a single W adatom on Al(111) with Zn in a quarter of its top layer / r2SCAN+rVV10 (remark: this method missed its lab check on metal adatoms; a lower site may have been missed; functionals disagree on its spin; the added element's arrangement is assumed; one such structure, met by chance) / atomic adsorption energy with respect to the isolated atom, once incorporated into or reconstructing the surface: -7.361 eV
single Co adatom on one layer of pseudomorphic Zn on Cu(100) / r2SCAN+rVV10 (remark: this method missed its lab check on metal adatoms; probably depends on the cell's size; the added element's arrangement is assumed; one such structure, met by chance) / atomic adsorption energy with respect to the isolated atom, once incorporated into or reconstructing the surface: -4.062 eV
isolated Fe adatom at the A step of stepped Pd(111) (square microfacet) / DFT (PBEsol) (remark: the same calculation in r2SCAN+rVV10 missed its lab check on metal adatoms; one such structure, met by chance) / atomic adsorption energy with respect to the isolated atom, once incorporated into or reconstructing the surface: -5.611 eV
single tantalum adatom on a bare AlN(10-10) surface / r2SCAN+rVV10 (remark: this method missed its lab check on metal adatoms; a lower site may have been missed; one such structure, met by chance) / atomic adsorption energy with respect to the isolated atom, once incorporated into or reconstructing the surface: -5.094 eV
isolated Sb adatom on Cl-covered Si(111) (Cl bound 1:1 to the top-layer Si atoms) / r2SCAN+rVV10 (remark: not checked against measurements; one such structure, met by chance) / atomic adsorption energy with respect to the isolated atom, once incorporated into or reconstructing the surface: -1.236 eV